DFT results

compound  space group  system  functional  DOS near E_F (about ±0.4 eV) [states/eV per atom]
Ta5NbC3  P1  neutral Ta vacancy (site 2 of 5), 36-atom cell  r²SCAN  0.371
B2 PdMg  -  neutral Vac(Pd) center, supercell of 32 atoms  r²SCAN  0.348
Al3Ni2Co  P-3m1, no. 164  Au(Ni) center, with 8.33% gold  PBEsol  0.570
Ru3Mo  P63/mmc, no. 194  -  r2SCAN+D3(BJ)-ATM  0.939
alpha-SnO  -  -  r²SCAN  0.039
ZrHfBe10  P6/mmm, no. 191  -  PBEsol  0.240
Nb5Ta3N8  P3m1, no. 156  -  PBEsol  0.105
Mo2Nb  P-3m1, no. 164  neutral Vac(Nb) center, supercell of 27 atoms  r²SCAN  0.638